Calculated properties

compound & system & functional & remark & result \\
\hline
a-In–Ga–Zn–O with cation ratio In:Ga:Zn = 1:1:4 & Zn atom (bonded to 4 O; 3.13 Å from the defect) at interstitial H (charge -1; as a hydroxyl; nearest metals In at 2.5 Å, Zn at 2.7 Å, Zn at 2.7 Å, Zn at 2.7 Å and Zn at 2.7 Å) & HSE06 on r2SCAN geometries & such values missed their lab check; a learned potential made the glass; metals trap two of the electrons, and in HSE06 such forms are almost never as stable as charge +1; includes a lasting rearrangement of the glass & zinc-67 quadrupolar coupling C_Q 36.0 MHz \\
low-density a-InGaZnO4 (ρ = 5.24 g/cm³) & Zn atom (bonded to 4 O; 3.62 Å from the defect) at an O vacancy holding one H (charge -1; as H on metal; the missing O was bonded to 2 Ga and 1 Zn; nearest metals Ga at 1.8 Å, Zn at 2.0 Å, Ga at 2.8 Å, Zn at 3.1 Å and Zn at 3.6 Å) & HSE06 on r2SCAN geometries & such values missed their lab check; a learned potential made the glass; it may ionize in a larger cell; metals trap two of the electrons, and in HSE06 such forms are almost never as stable as charge +1 & zinc-67 quadrupolar coupling C_Q 31.2 MHz \\
a-In–Ga–Zn–O with cation ratio In:Ga:Zn = 3:1:2 & Zn atom (bonded to 4 O; 3.67 Å from the defect) at an O vacancy (charge +2; the missing O was bonded to 2 In and 2 Zn; nearest metals Zn at 1.9 Å, In at 2.2 Å, In at 2.3 Å, Zn at 2.5 Å and In at 3.6 Å) & LAK on r2SCAN geometries & such values missed their lab check; a learned potential made the glass & zinc-67 quadrupolar coupling C_Q -14.4 MHz \\
amorphous indium zinc oxide with an atomic In:Zn ratio of 1:1 & Zn atom (bonded to 4 O; 2.49 Å from the defect) at an O vacancy (charge +2; the missing O was bonded to 3 In and 1 Zn; nearest metals In at 2.1 Å, Zn at 2.5 Å, In at 2.6 Å, In at 2.6 Å and In at 3.5 Å) & HSE06 on r2SCAN geometries & such values missed their lab check; a learned potential made the glass; includes a lasting rearrangement of the glass & zinc-67 quadrupolar coupling C_Q 39.0 MHz \\
a-In–Ga–Zn–O with cation ratio In:Ga:Zn = 1:1:2 & Zn atom (bonded to 4 O at 1.92 to 2.06 Å), melt-quench model no. 5, without defects & r²SCAN & such values missed their lab check; a learned potential made the glass & zinc-67 quadrupolar coupling C_Q 29.4 MHz; asymmetry ηQ of the quadrupole coupling tensor 0.34 \\
amorphous In-Ga-Zn oxide (In:Ga:Zn = 1:3:6) & Zn atom (bonded to 4 O; 3.52 Å from the defect) at an O vacancy (charge 0; the missing O was bonded to 2 Ga and 2 Zn; nearest metals Ga at 1.4 Å, Ga at 1.6 Å, Zn at 2.1 Å, Zn at 2.5 Å and Zn at 3.3 Å) & r²SCAN & such values missed their lab check; a learned potential made the glass & zinc-67 quadrupolar coupling C_Q 21.6 MHz; asymmetry ηQ of the quadrupole coupling tensor 0.82 \\
amorphous In-Zn oxide (In:Zn = 1:3) & Zn atom (bonded to 4 O at 1.88 to 2.02 Å), defect-free, quenched sample 1 & HSE06 on r2SCAN geometries & such values missed their lab check; a learned potential made the glass & zinc-67 quadrupolar coupling C_Q -16.1 MHz \\